First-principles data

Crystal  Symmetry  Case  Functional  Remark  Result
thionyl fluoride (SOF2)  Cm  -  HSE  -  computed smallest direct gap 7.30 eV
MnAlSi  P4/nmm  -  HSE  -  computed smallest direct gap 2.20 eV
CuMnO3  P-1  -  r2SCAN+U with the gap of HSE06, with independent particles  -  film extinction coefficient at 248 nm 1.48; film refractive index at 248 nm 3.17
Pd3CuZn5  C2/m  (110) surface  r²SCAN  -  E_surf 1.2 J/m²
Ga2GeO5  C2/m  temperature: 300  HSE  -  largest eigenvalue of the κl tensor at 300 K (HSE06 + BTE) 23.86 W m-1 K-1; mean lattice contribution to the thermal conductivity at 300 K with all elements monoisotopic (Boltzmann equation, HSE06) 13.97 W m-1 K-1; four-phonon scattering fraction for heat-carrying phonons at 300 K (BTE, HSE06) 4.3 %; phonon mean free path at 50% cumulative lattice thermal conductivity at 300 K (BTE, HSE06) 54.9 nm; κph(300 K) along a from HSE06 Boltzmann transport calculations 6.44 W m-1 K-1; HSE06 phonon thermal conductivity in the b direction at 300 K from Boltzmann transport theory 23.86 W m-1 K-1
RbNi2GaO6  C2/m  -  r2SCAN+U  -  bulk modulus 70 GPa
SrLa2C6  P2_1/c  temperature: 300  r²SCAN  -  κL,c(300 K) from DFT (r2SCAN) + phonon BTE 3.46 W m-1 K-1
SrIn2P2  P6_3/mmc  -  r2SCAN+rVV10  -  lattice thermal conductivity κa at 300 K from r2SCAN BTE calculations 8.81 W m-1 K-1; lattice thermal conductivity along the b axis at 300 K (BTE, r2SCAN) 8.81 W m-1 K-1; κL,c(300 K) from DFT (r2SCAN) + phonon BTE 5.77 W m-1 K-1; κ-weighted median phonon MFP (r2SCAN, BTE, 300 K) 69.3 nm; average lattice thermal conductivity κL at 300 K without isotope scattering (Boltzmann transport equation, r2SCAN) 7.83 W m-1 K-1; r2SCAN BTE 4ph share of heat-carrying phonon scattering at T = 300 K 7.0 %
Ru3Sn4Sb3  Im-3m  -  r2SCAN+rVV10  -  shear elastic modulus 88 GPa; Young's modulus (Y) 215 GPa
Zr3Ta2Si3O  P6_3/mcm  -  Meep, on r2SCAN  -  dense-line contrast of the mask 96.5 %; mask-induced best-focus difference between two pitches 5.3 nm
Hf3B2O  P3m1  -  r²SCAN  -  shear elastic modulus 117 GPa; Young's modulus (Y) 294 GPa
Cu3Ta7O19  C2  -  r2SCAN+U  -  E_form -2.8 eV per atom
Zn2CoGa3O8  R-3m  temperature: 300  r²SCAN  -  largest principal value of the r2SCAN BTE lattice thermal conductivity tensor at 300 K 28.09 W m-1 K-1; average lattice thermal conductivity κL at 300 K without isotope scattering (Boltzmann transport equation, r2SCAN) 27.66 W m-1 K-1; r2SCAN BTE 4ph share of heat-carrying phonon scattering at T = 300 K 3.3 %; κ-weighted median phonon MFP (r2SCAN, BTE, 300 K) 208.3 nm; lattice thermal conductivity κa at 300 K from r2SCAN BTE calculations 26.63 W m-1 K-1; lattice thermal conductivity along the b axis at 300 K (BTE, r2SCAN) 26.63 W m-1 K-1
Pd4Au4Sb  I4/mmm  -  GGA-PBEsol  -  magnetic moment 0.0 μ_B/atom
Be5PtTe6  P4_2/mmc  -  r²SCAN  -  κ-weighted median phonon MFP (r2SCAN, BTE, 300 K) 97.4 nm; average lattice thermal conductivity κL at 300 K without isotope scattering (Boltzmann transport equation, r2SCAN) 36.29 W m-1 K-1; r2SCAN BTE 4ph share of heat-carrying phonon scattering at T = 300 K 8.2 %
Ca11Bi2O11  C2/m  -  r2SCAN, for the best-conducting or the mean polarisation  -  lowest plasmon energy for the most conductive or the average polarisation 2.52 eV
MgCrVF6  Pmn2_1  -  HSE  -  computed Eg 3.4 eV
MnB4  P21/c  -  DFT-LDA  -  E_form -0.3 eV per atom
LiMn2Te3  Imm2  -  r²SCAN  -  mean atomic volume 31 A^3/atom
Hg3Mo8Se16  R3m  -  HSE06 with spin-orbit coupling  -  computed Eg 1.4 eV
AuAlSnTe4  I-4  temperature: 600, bands: hse06, carriers: holes, doping: 19  perturbation theory (r2SCAN)  -  ε_inf specified in the AMSET settings 11.9
LiAlSi  F-43m  (110) surface  r²SCAN  -  E_surf 0.6 J/m²
LiCrSb4O8  P-4b2  gap: HSE06, wavelength: 193, period: 100, width: 30, height: 150  Meep, on r2SCAN with the gap of HSE06  -  WGP extinction ratio at 193 nm 38.1 dB; wire-grid polarizer transmittance at 193 nm 26 %
Hf7Ti2O9  P-62m  -  r2SCAN+U  the magnetic order is undecided  largest site-resolved magnetic moment 0.22 μ_B; magnetization 0.00 T; absolute value of the spin polarization at EF 0.00 %; FM stabilisation energy against the most favourable competing order -1 meV per magnetic atom